Computed values

Fe2NiIr5 (I4/mmm) | r²SCAN | DOS(EF): 0.80 per eV per atom
Y2Co2In (Immm) | r²SCAN | DOS(EF): 0.77 per eV per atom
Zn4Cu3Pt2 (C2/m, #12) | r²SCAN | DOS(EF): 0.25 per eV per atom
La8AsTe4S3 (R-3m, #166) | r2SCAN+rVV10 | DOS(EF): 0.37 per eV per atom
Ag10Pd2Ba (Fmmm, #69) | r²SCAN | DOS(EF): 0.33 per eV per atom
Al4AuCuSr2 (Amm2, #38) | r²SCAN | DOS(EF): 0.40 per eV per atom
ZnPtYGe2 (I-4m2, #119) | r²SCAN | DOS(EF): 0.20 per eV per atom
InPt9La2 (Cmmm, #65) | r²SCAN | DOS(EF): 0.51 per eV per atom
Pt2Ca3Sb3 (Cmcm, #63) | r²SCAN | DOS(EF): 0.26 per eV per atom
Cu7La3Si4 (C2/m, #12) | r²SCAN | DOS(EF): 0.36 per eV per atom
Sc6CP2S3 (C2/m) | r²SCAN | DOS(EF): 0.30 per eV per atom
AlCu2PdSc4 (R-3m, #166) | r²SCAN | DOS(EF): 0.70 per eV per atom
BiCa4SbN (I4mm, #107) | r2SCAN+rVV10 | DOS(EF): 0.40 per eV per atom
ZnMg11Sr (C2/m, #12) | r²SCAN | DOS(EF): 0.36 per eV per atom
Sn4Ag2Y3 (C2/m, #12) | r²SCAN | DOS(EF): 0.27 per eV per atom
AuRh2Nb (P4/mmm, #123) | r²SCAN | DOS(EF): 0.28 per eV per atom
In2Sr8Ge (C2/m, #12) | r²SCAN | DOS(EF): 0.35 per eV per atom
Sc2HfNi4Ge2Si2 (Immm) | r²SCAN | DOS(EF): 0.54 per eV per atom
Ga2Mg2La (P4/mmm, #123) | r²SCAN | DOS(EF): 0.49 per eV per atom
Zn4Cu2Y (I4/mmm, #139) | r²SCAN | DOS(EF): 0.29 per eV per atom
Zr3Ge (P42/n) | r²SCAN | DOS(EF): 0.99 per eV per atom
SnRu2La4 (Cc, #9) | r²SCAN | DOS(EF): 0.32 per eV per atom
In6Cu6Zr (Immm, #71) | r²SCAN | DOS(EF): 0.24 per eV per atom
Ag3CeI8 (R-3m, #166) | r2SCAN+rVV10 | DOS(EF): 0.75 per eV per atom